r2SCAN+rVV10 gives a reconstructed hydroxylated tetragonal SrTiO3(001), SrO-terminated, with OH bridging two Sr and lattice OH, after replacing 5.0 OH per nm² by Br (periodic surface cell, 1.21 nm² in area) (remark: a rebuilt layer, which a real surface needn't reach; from a provisional projection) a mean ICOHP of the intact back bonds to O before the modification (surface Sr bonded to 2 Br of the added atoms) of -0.69 eV and a mean ICOHP of the intact back bonds to O after the modification (surface Sr bonded to 2 Br of the added atoms) of -0.66 eV.
r2SCAN+rVV10 predicts that initially bare α-Al2O3(1-102), after replacing 1.6 O per nm² by 2 Cl each (1.22 nm² cell) (remark: a rebuilt layer, which a real surface needn't reach; from a provisional projection) has a mean ICOHP of the intact back bonds to O before the modification (surface Al bonded to 1 Cl of the added atoms) of -4.99 eV and a mean ICOHP of the intact back bonds to O after the modification (surface Al bonded to 1 Cl of the added atoms) of -4.86 eV.
r2SCAN+rVV10 predicts that initially clean m-ZrO2(001) with 8.4 HBr/nm² adsorbed (rearranged structure) (periodic surface cell, 1.07 nm² in area) (remark: a rebuilt layer, which a real surface needn't reach; from a provisional projection) has a mean ICOHP of the intact back bonds to O before the modification (surface Zr bonded to 1 Br of the added atoms) of -4.57 eV and a mean ICOHP of the intact back bonds to O after the modification (surface Zr bonded to 1 Br of the added atoms) of -4.14 eV.
r2SCAN+rVV10 predicts that TiO2(001) (anatase, initially bare) after HCl adsorption to a surface coverage of 10.9 per square nanometer (periodic surface cell, 1.28 nm² in area) (remark: a rebuilt layer, which a real surface needn't reach; from a provisional projection; the starting surface has a lower form) has a mean ICOHP of the intact back bonds to O before the modification (surface Ti bonded to 1 Cl of the added atoms) of -4.51 eV and a mean ICOHP of the intact back bonds to O after the modification (surface Ti bonded to 1 Cl of the added atoms) of -4.57 eV.